Computed values

Within r²SCAN, cubic PtAl2 (space group Fm-3m, no. 225) (fluorite-type structure, in shear on (001) along [100], other stresses relaxed) is found to have an ε⊥ (normal to the slip plane) at shear strain γ = 1.4% of 0.0 %, an ε⊥ (normal to the slip plane) at shear strain γ = 3.5% of -0.1 %, an ε⊥ (normal to the slip plane) at shear strain γ = 7% of -0.6 % and an ε⊥ (normal to the slip plane) at shear strain γ = 8.8% of -1.1 %. cubic Al (space group Fm-3m, no. 225) (in shear on (110) along [001], other stresses relaxed) was studied in r²SCAN, where its ε⊥ (normal to the slip plane) at shear strain γ = 1.4% equals 0.0 %, its ε⊥ (normal to the slip plane) at shear strain γ = 3.5% equals 0.0 %, its ε⊥ (normal to the slip plane) at shear strain γ = 7% equals 0.2 %, its ε⊥ (normal to the slip plane) at shear strain γ = 10.5% equals 0.4 %, its ε⊥ (normal to the slip plane) at shear strain γ = 14% equals 0.6 % and its ε⊥ (normal to the slip plane) at shear strain γ = 17.5% equals 0.8 %. TiSi2 (space group Fddd) (C54 structure, axes b < a < c, in shear on (001) along [010], other stresses relaxed) was studied in r²SCAN, where its ε⊥ (normal to the slip plane) at shear strain γ = 1.4% equals 0.0 %, its ε⊥ (normal to the slip plane) at shear strain γ = 3.5% equals 0.0 %, its ε⊥ (normal to the slip plane) at shear strain γ = 7% equals 0.1 %, its ε⊥ (normal to the slip plane) at shear strain γ = 10.5% equals 0.3 %, its ε⊥ (normal to the slip plane) at shear strain γ = 14% equals 0.6 % and its ε⊥ (normal to the slip plane) at shear strain γ = 17.5% equals 1.0 %. NiAl (space group Pm-3m) (in biaxial tension in (111), equal strains in the plane, free along its normal) was studied in r²SCAN (remark: past the first instability in r2SCAN), where its strain along the plane normal under 10% biaxial strain equals -3.1 %, its strain along the plane normal under 12% biaxial strain equals -3.6 %, its strain along the plane normal under 14% biaxial strain equals -3.9 %, its strain along the plane normal under 16% biaxial strain equals -4.2 %, its strain along the plane normal under 18% biaxial strain equals -4.5 % and its strain along the plane normal under 20% biaxial strain equals -4.7 %. Within r²SCAN, hexagonal GaN (space group P63mc, no. 186) (wurtzite structure, in biaxial tension in (10-10), equal strains in the plane, free along its normal) (remark: past the first instability in r2SCAN) is found to have a strain along the plane normal under 14% biaxial strain of -6.4 %, a strain along the plane normal under 16% biaxial strain of -7.2 %, a strain along the plane normal under 18% biaxial strain of -7.7 % and a strain along the plane normal under 20% biaxial strain of -8.5 %. Within r²SCAN, hexagonal TaN (space group P-6m2, no. 187) (WC-type structure, in biaxial tension in (0001), equal strains in the plane, free along its normal) is found to have a strain along the plane normal under 12% biaxial strain of -2.9 % and a strain along the plane normal under 14% biaxial strain of -3.2 %. monoclinic HfO2 (space group P21/c, no. 14) (baddeleyite structure, axes a < b < c, β = 100°, in biaxial tension in (010), equal strains in the plane, free along its normal) was studied in r²SCAN, where its strain along the plane normal under 0.8% biaxial strain equals -0.7 %, its strain along the plane normal under 2% biaxial strain equals -1.7 %, its strain along the plane normal under 3% biaxial strain equals -2.5 % and its strain along the plane normal under 4% biaxial strain equals -3.3 %. Within r²SCAN, cubic SrTiO3 (space group Pm-3m, no. 221) (cubic perovskite structure, in shear on (110) along [1-10], other stresses relaxed) (remark: in r2SCAN the structure is unstable, or nearly so, even before it's strained) is found to have an ε⊥ (normal to the slip plane) at shear strain γ = 21% of 4.3 %, an ε⊥ (normal to the slip plane) at shear strain γ = 24.5% of 5.7 %, an ε⊥ (normal to the slip plane) at shear strain γ = 28% of 7.3 %, an ε⊥ (normal to the slip plane) at shear strain γ = 31.5% of 8.9 %, an ε⊥ (normal to the slip plane) at shear strain γ = 35% of 10.7 % and an ε⊥ (normal to the slip plane) at shear strain γ = 38.5% of 12.4 %. Within r²SCAN, tetragonal WSi2 (space group I4/mmm, no. 139) (C11b structure, under a constant hydrostatic pressure of 4 GPa, in shear on (110) along [1-11], other stresses relaxed, stress and strain counted from the hydrostatic state) is found to have an ε⊥ (normal to the slip plane) at shear strain γ = 1.4% of 0.0 %, an ε⊥ (normal to the slip plane) at shear strain γ = 3.5% of 0.1 %, an ε⊥ (normal to the slip plane) at shear strain γ = 7% of 0.4 %, an ε⊥ (normal to the slip plane) at shear strain γ = 10.5% of 0.8 %, an ε⊥ (normal to the slip plane) at shear strain γ = 14% of 1.4 % and an ε⊥ (normal to the slip plane) at shear strain γ = 17.5% of 2.2 %. Within r²SCAN, cubic Ta (space group Im-3m, no. 229) (in shear on (110) along [1-11], other stresses relaxed) (remark: the structure may change to another form before the highest stress) is found to have an ε⊥ (normal to the slip plane) at shear strain γ = 12.2% of -0.3 %, an ε⊥ (normal to the slip plane) at shear strain γ = 14% of -0.4 %, an ε⊥ (normal to the slip plane) at shear strain γ = 17.5% of -0.1 %, an ε⊥ (normal to the slip plane) at shear strain γ = 21% of 0.6 %, an ε⊥ (normal to the slip plane) at shear strain γ = 22.8% of 0.9 % and an ε⊥ (normal to the slip plane) at shear strain γ = 24.5% of 1.4 %. SiC (space group F-43m) (in shear on (111) along [11-2], other stresses relaxed) was studied in r²SCAN, where its ε⊥ (normal to the slip plane) at shear strain γ = 42% equals -1.0 %, its ε⊥ (normal to the slip plane) at shear strain γ = 45.5% equals -1.3 %, its ε⊥ (normal to the slip plane) at shear strain γ = 49% equals -1.7 % and its ε⊥ (normal to the slip plane) at shear strain γ = 52.5% equals -2.4 %. Within r²SCAN, cubic Si (space group Fd-3m, no. 227) (in shear on (110) along [001], other stresses relaxed) is found to have an ε⊥ (normal to the slip plane) at shear strain γ = 1.4% of 0.0 %, an ε⊥ (normal to the slip plane) at shear strain γ = 3.5% of 0.0 %, an ε⊥ (normal to the slip plane) at shear strain γ = 7% of 0.1 %, an ε⊥ (normal to the slip plane) at shear strain γ = 10.5% of 0.2 %, an ε⊥ (normal to the slip plane) at shear strain γ = 14% of 0.3 % and an ε⊥ (normal to the slip plane) at shear strain γ = 17.5% of 0.4 %. cubic C (space group Fd-3m, no. 227) (in shear on (001) along [110], other stresses relaxed) was studied in r²SCAN, where its ε⊥ (normal to the slip plane) at shear strain γ = 1.4% equals 0.0 %, its ε⊥ (normal to the slip plane) at shear strain γ = 3.5% equals 0.1 %, its ε⊥ (normal to the slip plane) at shear strain γ = 7% equals 0.4 %, its ε⊥ (normal to the slip plane) at shear strain γ = 10.5% equals 0.9 %, its ε⊥ (normal to the slip plane) at shear strain γ = 14% equals 1.6 % and its ε⊥ (normal to the slip plane) at shear strain γ = 17.5% equals 2.4 %. hexagonal Ti (space group P63/mmc, no. 194) (in shear on (10-10) along [-12-10], other stresses relaxed) was studied in r²SCAN (remark: in r2SCAN the structure is unstable, or nearly so, even before it's strained), where its ε⊥ (normal to the slip plane) at shear strain γ = 1.4% equals 0.0 %, its ε⊥ (normal to the slip plane) at shear strain γ = 3.5% equals 0.1 %, its ε⊥ (normal to the slip plane) at shear strain γ = 7% equals 0.6 %, its ε⊥ (normal to the slip plane) at shear strain γ = 8.8% equals 1.1 %, its ε⊥ (normal to the slip plane) at shear strain γ = 10.5% equals 1.9 % and its ε⊥ (normal to the slip plane) at shear strain γ = 11.4% equals 2.4 %. ZrO2 (space group P42/nmc) (tetragonal structure, in shear on (011) along [100], other stresses relaxed) was studied in r²SCAN, where its ε⊥ (normal to the slip plane) at shear strain γ = 5.2% equals -0.6 % and its ε⊥ (normal to the slip plane) at shear strain γ = 7% equals -1.3 %. Within r²SCAN, cubic TiN (space group Fm-3m, no. 225) (in shear on (110) along [001], other stresses relaxed) is found to have an ε⊥ (normal to the slip plane) at shear strain γ = 1.4% of 0.0 %, an ε⊥ (normal to the slip plane) at shear strain γ = 3.5% of 0.0 %, an ε⊥ (normal to the slip plane) at shear strain γ = 7% of -0.1 %, an ε⊥ (normal to the slip plane) at shear strain γ = 10.5% of -0.2 %, an ε⊥ (normal to the slip plane) at shear strain γ = 14% of -0.3 % and an ε⊥ (normal to the slip plane) at shear strain γ = 17.5% of -0.4 %. cubic CaF2 (space group Fm-3m, no. 225) (fluorite-type structure, in shear on (001) along [100], other stresses relaxed) was studied in r²SCAN, where its ε⊥ (normal to the slip plane) at shear strain γ = 1.4% equals 0.0 %, its ε⊥ (normal to the slip plane) at shear strain γ = 3.5% equals 0.0 %, its ε⊥ (normal to the slip plane) at shear strain γ = 7% equals 0.1 %, its ε⊥ (normal to the slip plane) at shear strain γ = 10.5% equals 0.1 %, its ε⊥ (normal to the slip plane) at shear strain γ = 14% equals 0.3 % and its ε⊥ (normal to the slip plane) at shear strain γ = 17.5% equals 0.5 %. Pt (space group Fm-3m) (in shear on (110) along [001], other stresses relaxed) was studied in r²SCAN (remark: a lower, probably false magnetic state was set aside; past the first instability in r2SCAN), where its ε⊥ (normal to the slip plane) at shear strain γ = 7% equals -0.6 %, its ε⊥ (normal to the slip plane) at shear strain γ = 10.5% equals -1.4 %, its ε⊥ (normal to the slip plane) at shear strain γ = 12.2% equals -1.9 %, its ε⊥ (normal to the slip plane) at shear strain γ = 13.1% equals -2.1 %, its ε⊥ (normal to the slip plane) at shear strain γ = 14% equals -2.4 % and its ε⊥ (normal to the slip plane) at shear strain γ = 15.8% equals -2.9 %. cubic Ge (space group Fd-3m, no. 227) (in biaxial tension in (111), equal strains in the plane, free along its normal) was studied in r²SCAN, where its strain along the plane normal under 12% biaxial strain equals -3.6 %, its strain along the plane normal under 14% biaxial strain equals -4.3 %, its strain along the plane normal under 16% biaxial strain equals -4.8 %, its strain along the plane normal under 18% biaxial strain equals -5.4 %, its strain along the plane normal under 20% biaxial strain equals -5.9 % and its strain along the plane normal under 22% biaxial strain equals -6.7 %. An ordered alloy with Ga on 1 of 8 Al sites in AlN (space group P63mc) (wurtzite structure, neutral Al7GaN8 cell of symmetry P3m1, in shear on (10-10) along [-12-10], other stresses relaxed) was studied in r²SCAN, where its ε⊥ (normal to the slip plane) at shear strain γ = 1.4% equals 0.0 %, its ε⊥ (normal to the slip plane) at shear strain γ = 3.5% equals 0.1 %, its ε⊥ (normal to the slip plane) at shear strain γ = 7% equals 0.4 %, its ε⊥ (normal to the slip plane) at shear strain γ = 10.5% equals 0.9 %, its ε⊥ (normal to the slip plane) at shear strain γ = 14% equals 1.5 % and its ε⊥ (normal to the slip plane) at shear strain γ = 17.5% equals 2.2 %. cubic CoSi2 (space group Fm-3m, no. 225) (fluorite-type structure, in shear on (001) along [100], other stresses relaxed) was studied in r²SCAN (remark: past the first instability in r2SCAN), where its ε⊥ (normal to the slip plane) at shear strain γ = 28% equals -3.2 %, its ε⊥ (normal to the slip plane) at shear strain γ = 29.1% equals -3.2 %, its ε⊥ (normal to the slip plane) at shear strain γ = 30.3% equals -3.4 % and its ε⊥ (normal to the slip plane) at shear strain γ = 31.5% equals -3.6 %. Within r²SCAN, rhombohedral LiNbO3 (space group R3c, no. 161) (LiNbO3-type structure, in shear on (01-12) along [01-1-1], other stresses relaxed) is found to have an ε⊥ (normal to the slip plane) at shear strain γ = 1.4% of 0.0 %, an ε⊥ (normal to the slip plane) at shear strain γ = 3.5% of 0.0 %, an ε⊥ (normal to the slip plane) at shear strain γ = 7% of 0.1 %, an ε⊥ (normal to the slip plane) at shear strain γ = 10.5% of 0.6 %, an ε⊥ (normal to the slip plane) at shear strain γ = 12.2% of 1.0 % and an ε⊥ (normal to the slip plane) at shear strain γ = 14% of 1.4 %. cubic GaAs (space group F-43m, no. 216) (in shear on (110) along [001], other stresses relaxed) was studied in r²SCAN, where its ε⊥ (normal to the slip plane) at shear strain γ = 1.4% equals 0.0 %, its ε⊥ (normal to the slip plane) at shear strain γ = 3.5% equals 0.0 %, its ε⊥ (normal to the slip plane) at shear strain γ = 7% equals 0.1 %, its ε⊥ (normal to the slip plane) at shear strain γ = 10.5% equals 0.2 %, its ε⊥ (normal to the slip plane) at shear strain γ = 14% equals 0.4 % and its ε⊥ (normal to the slip plane) at shear strain γ = 17.5% equals 0.7 %. Within r²SCAN, cubic BAs (space group F-43m, no. 216) (in shear on (111) along [11-2], other stresses relaxed) is found to have an ε⊥ (normal to the slip plane) at shear strain γ = 1.4% of 0.0 %, an ε⊥ (normal to the slip plane) at shear strain γ = 3.5% of 0.0 %, an ε⊥ (normal to the slip plane) at shear strain γ = 7% of 0.2 %, an ε⊥ (normal to the slip plane) at shear strain γ = 10.5% of 0.3 %, an ε⊥ (normal to the slip plane) at shear strain γ = 14% of 0.5 % and an ε⊥ (normal to the slip plane) at shear strain γ = 17.5% of 0.7 %. Within r²SCAN, cubic Rh (space group Fm-3m, no. 225) (in shear on (111) along [1-10], other stresses relaxed) is found to have an ε⊥ (normal to the slip plane) at shear strain γ = 17.5% of 2.6 %. cubic Mo (space group Im-3m, no. 229) (in shear on (112) along [-1-11], other stresses relaxed) was studied in r²SCAN, where its ε⊥ (normal to the slip plane) at shear strain γ = 1.4% equals -0.1 %, its ε⊥ (normal to the slip plane) at shear strain γ = 3.5% equals -0.3 %, its ε⊥ (normal to the slip plane) at shear strain γ = 7% equals -0.4 %, its ε⊥ (normal to the slip plane) at shear strain γ = 10.5% equals -0.2 %, its ε⊥ (normal to the slip plane) at shear strain γ = 14% equals 0.0 % and its ε⊥ (normal to the slip plane) at shear strain γ = 17.5% equals 0.4 %. Within r²SCAN, cubic W (space group Im-3m, no. 229) (in shear on (110) along [1-10], other stresses relaxed) is found to have an ε⊥ (normal to the slip plane) at shear strain γ = 17.5% of 2.8 %, an ε⊥ (normal to the slip plane) at shear strain γ = 19.2% of 3.5 % and an ε⊥ (normal to the slip plane) at shear strain γ = 21% of 4.2 %. Within r²SCAN, cubic InP (space group F-43m, no. 216) (under a constant hydrostatic pressure of 4 GPa, in shear on (111) along [11-2], other stresses relaxed, stress and strain counted from the hydrostatic state) is found to have an ε⊥ (normal to the slip plane) at shear strain γ = 21% of -0.5 %, an ε⊥ (normal to the slip plane) at shear strain γ = 24.5% of -0.8 %, an ε⊥ (normal to the slip plane) at shear strain γ = 28% of -1.2 %, an ε⊥ (normal to the slip plane) at shear strain γ = 31.5% of -1.5 %, an ε⊥ (normal to the slip plane) at shear strain γ = 35% of -2.0 % and an ε⊥ (normal to the slip plane) at shear strain γ = 38.5% of -2.5 %. Within r²SCAN, cubic Pd (space group Fm-3m, no. 225) (in shear on (111) along [1-10], other stresses relaxed) (remark: a lower, probably false magnetic state was set aside) is found to have an ε⊥ (normal to the slip plane) at shear strain γ = 1.4% of 0.0 %, an ε⊥ (normal to the slip plane) at shear strain γ = 3.5% of 0.1 %, an ε⊥ (normal to the slip plane) at shear strain γ = 7% of 0.3 %, an ε⊥ (normal to the slip plane) at shear strain γ = 7.9% of 0.3 %, an ε⊥ (normal to the slip plane) at shear strain γ = 8.8% of 0.3 % and an ε⊥ (normal to the slip plane) at shear strain γ = 10.5% of 0.4 %. ZnO (space group P63mc) (wurtzite structure, in shear on (10-11) along [-12-10], other stresses relaxed) was studied in r²SCAN, where its ε⊥ (normal to the slip plane) at shear strain γ = 1.4% equals 0.0 %, its ε⊥ (normal to the slip plane) at shear strain γ = 3.5% equals 0.0 %, its ε⊥ (normal to the slip plane) at shear strain γ = 7% equals 0.0 %, its ε⊥ (normal to the slip plane) at shear strain γ = 10.5% equals 0.1 %, its ε⊥ (normal to the slip plane) at shear strain γ = 14% equals 0.2 % and its ε⊥ (normal to the slip plane) at shear strain γ = 17.5% equals 0.2 %. Cu (space group Fm-3m) (under a constant hydrostatic pressure of 4 GPa, in shear on (111) along [11-2], other stresses relaxed, stress and strain counted from the hydrostatic state) was studied in r²SCAN, where its ε⊥ (normal to the slip plane) at shear strain γ = 15.8% equals 0.2 % and its ε⊥ (normal to the slip plane) at shear strain γ = 17.5% equals 0.2 %. Within r²SCAN, rhombohedral Al2O3 (space group R-3c, no. 167) (corundum-type structure, in shear on (11-20) along [1-100], other stresses relaxed) is found to have an ε⊥ (normal to the slip plane) at shear strain γ = 1.4% of 0.0 %, an ε⊥ (normal to the slip plane) at shear strain γ = 3.5% of 0.1 %, an ε⊥ (normal to the slip plane) at shear strain γ = 7% of 0.4 %, an ε⊥ (normal to the slip plane) at shear strain γ = 10.5% of 0.9 % and an ε⊥ (normal to the slip plane) at shear strain γ = 14% of 1.6 %.